Simulation summary

SrBiAsO$_{6}$ in P312 (+1.2% (0001) biaxial strain) was studied in DSH, where its calculated VBM–CBM gap equals 4.59 eV.
NbCoAg in P63/mmc was studied in r2SCAN, where its volume equals 15.3 Å^3/atom.
Within AM05, Ti2WIn in P4/mmm is found to have a formation energy from the elements of -0.20 eV/atom.
IrGe$_{2}$ in I4/mcm was studied in LAK, where its calculated VBM–CBM gap equals 0.00 eV.
Within HSE06, Ti$_{4}$CoPd in Cmmm is found to have a formation energy from the elements of -0.28 eV/atom.
Li5HF4 in R-3m (+2% biaxial strain in the (0001) plane) was studied in PBEsol, where its ε$_{s}$ equals 11.1.
AgCuHgGeSe4 in I-4 (+1% biaxial strain in the (100) plane) was studied in N12, where its volume equals 24.8 Å^3/atom.
Within r2SCAN, K$_{2}$YBiS$_{4}$ in P2/m (ε = +2.25% along [100], all other strain components zero) is found to have a lowest ω$_{opt}$(Γ) (< 0 if imaginary) of 50.49 cm-1.
Within MACE-MPA-0 (machine-learned potential), ordered Cd$_{0.75}$Zn$_{0.25}$Te$_{0.75}$S$_{0.25}$ in Pmm2 is found to have a transverse acoustic velocity v$_{T}$ in polycrystalline form of 1.694 km/s and a Debye temperature from elastic constants of 178.0 K.
Within PBEsol, LaCuSi in P6$_{3}$/mmc is found to have a lowest ω$_{opt}$(Γ) (< 0 if imaginary) of 81.76 cm-1.
Within PBEsol, Ge9C in R3m (-1.6% uniaxial strain along [0001]) is found to have a lowest ω$_{opt}$(Γ) (< 0 if imaginary) of 45.65 cm-1.
ordered AlP$_{0.75}$As$_{0.25}$ in R3m (-0.5% (0001) biaxial strain) was studied in OFR2, where its calculated VBM–CBM gap equals 1.40 eV.